Calculated properties

Within scalar-relativistic PBE0, a two-atom system of uncharged F and Se in free space (head-on impact, CM-frame energies, lowest electronic state obtained) (remark: not checked against measurements) is found to have an internuclear separation at closest approach for E = 1 eV of 1.355 Å, an internuclear separation at closest approach for E = 3 eV of 1.303 Å, an internuclear separation at closest approach for E = 10 eV of 1.192 Å, an internuclear separation at closest approach for E = 30 eV of 1.040 Å, an internuclear separation at closest approach for E = 100 eV of 0.840 Å and an internuclear separation at closest approach for E = 300 eV of 0.635 Å.

Within harmonic transition-state theory on RPBE//rev-vdW-DF2, SiCl$_2$I(ads) → SiClI(ads) + Cl(ads) on Si-terminated RhSi(011) (MnP type, axes b < a < c) (remark: the saddle has no imaginary mode on a rigid slab) is found to have a lg(k$_{fwd}$/s⁻¹) at 200 °C of 11.8, a lg(k$_{fwd}$/s⁻¹) at 300 °C of 11.9, a lg(k$_{fwd}$/s⁻¹) at 400 °C of 12.0 and a log10 of the site-normalized backward rate constant in s⁻¹ at unit coverages, 300 °C of 5.2.

gaseous AsCl2(OiPr) was studied in PBE0-D3(BJ), where its electric dipole moment equals 1.63 D, its HOMO eigenvalue equals -8.44 eV, its computed E$_{gap}$ (HOMO-LUMO) equals 7.08 eV, its E$_{ZPE}$ equals 265.9 kJ mol⁻¹, its absolute entropy at 298 K (standard state) equals 410 J/(mol K) and its calculated harmonic wavenumber of the strongest IR absorption band equals 980 cm-1.

Within r²SCAN+rVV10, MoSe$_2$ (4 layers, stacked AbA BcB CaC AbA) (stacking listed bottom to top, anions in uppercase) (remark: not checked against measurements) is found to have a Γ-point valence band edge referenced to the upper vacuum level of -5.307 eV, a layer 1 contribution to the VBM (layers counted from the bottom) of 4 %, a layer 2 contribution to the VBM (layers counted from the bottom) of 27 %, a layer 3 contribution to the VBM (layers counted from the bottom) of 50 %, a layer 4 contribution to the VBM (layers counted from the bottom) of 19 % and a conduction band edge at a fraction 0.56 of the path from Γ to K with respect to the vacuum level above the slab of -4.191 eV.

the gas-phase reaction SiH2Cl2 + H2O → SiHCl2(OH) + H2 was studied in ωB97M(2)//PBE0-D3(BJ) (remark: not checked against measurements; the barrier from the reactants' complex may be much higher), where its single-step enthalpy of the transition state relative to separated reactants at 298 K equals 140.0 kJ mol⁻¹.

EtCOOH adsorbed on α-quartz SiO2(0001) with 9.7 geminal silanols per nm² (associative (non-dissociative) adsorption at 0.70 nm⁻²) was studied in r²SCAN+rVV10, where its surface deformation energy equals 0.64 eV, its distortion energy of the adsorbate, E$_{dist}$,ads equals 0.11 eV, its interaction energy of the deformed adsorbate and surface equals -1.51 eV and its change in nonlocal dispersion energy on adsorption equals -0.21 eV.

gaseous ZrCp2Me2 (name: bis(cyclopentadienyl)dimethylzirconium) was studied in B2GP-PLYP-D3(BJ)//ωB97X-D3(BJ) (remark: not checked against measurements), where its IP_vert equals 8.43 eV, its adiabatic ionization energy equals 7.63 eV, its EA (adiabatic) equals 0.13 eV and its negative-ion vertical detachment energy equals 0.33 eV.

H-atom loss on electron ionization of gaseous HNSi (products: SiN⁺ + H + 2 e⁻) (parent molecule: iminosilylene) was studied in B2GP-PLYP-D3(BJ)//ωB97X-D3(BJ) (remark: not checked against measurements), where its reaction threshold energy from thermochemistry at 0 K equals 15.37 eV.

A Ni substitutional on Hf in monoclinic HfO$_2$ [P2$_1$/c, #14] (charge +1, spin 1/2, about C1 symmetry, nucleus: Ni with 6 O at 1.84 to 2.06 Å, part of the defect, 1.95 Å from the atom with the most spin) was studied in HSE06 (remark: not checked against measurements; a lower, rearranged state exists; the ground state is unsure; the sign means little, as η is near 1), where its nuclear quadrupole coupling constant e²qQ/h of ⁶¹Ni equals -15.0 MHz and its asymmetry of the EFG tensor equals 0.90.

Within HSE06 on r²SCAN geometries, an O atom (bonded to 1 In and 3 Zn; 2.97 Å from the defect) at an O vacancy (charge +2; the missing O was bonded to 1 In, 1 Ga and 1 Zn; nearest metals Ga at 2.1 Å, Zn at 2.1 Å, In at 2.5 Å, Ga at 3.0 Å and Zn at 3.4 Å) in amorphous InGaZnO4 (remark: such values missed their lab check; a learned potential made the glass) is found to have a nuclear quadrupole coupling constant C_Q of ¹⁷O of 2.22 MHz.

Within r²SCAN-D4/SMD//B3LYP-D4, the breaking of the Si-N bond by HF$_2$⁻(aq) in SiN_x modeled as the cluster Si(NHSiH$_3$)$_2$(NH$_2$)-NHSiH$_3$ (microsolvated by 3 extra waters, 1 mol/L etchant, associative route) (remark: this method missed its lab check) is found to have a free energy of the Si–N bond-breaking transition state TS4 relative to the isolated reactants at 25 °C of 10.7 kJ mol⁻¹ and a free energy of the product complex with respect to the isolated reactants at 25 °C of -45.9 kJ mol⁻¹.

Within ωB97M(2)//PBE0-D3(BJ), the gas-phase reaction Mo(EtCp)(CO)2(NO) → Mo(CO)2(NO) + EtCp (remark: not checked against measurements; far from the other functionals) is found to have an enthalpy of bond dissociation at 298 K of 537.6 kJ mol⁻¹.